Simulation summary

Within r²SCAN, ZrB8 (Cm) is found to have a formation energy of -0.24 eV/atom.
Within r²SCAN, TaCo3 (No. 194) is found to have a formation energy of -0.08 eV/atom.
Ge3WN4 (No. 15) was studied in r²SCAN, where its formation energy equals -0.24 eV/atom.
Within r²SCAN, InGa3N4 (No. 8) is found to have a formation energy of -0.49 eV/atom.
Within r²SCAN+U, Cu2ZnMnIn2O6 (No. 6) is found to have a formation energy of -1.56 eV/atom.
In2SnO2 (No. 139) was studied in r²SCAN+rVV10, where its formation energy equals -1.23 eV/atom.
Within r²SCAN, Cs2CdGe4 (No. 70) is found to have a formation energy of -0.18 eV/atom.
Within r²SCAN+rVV10, Ni2Au2Se5 (No. 11) is found to have a formation energy of -0.21 eV/atom.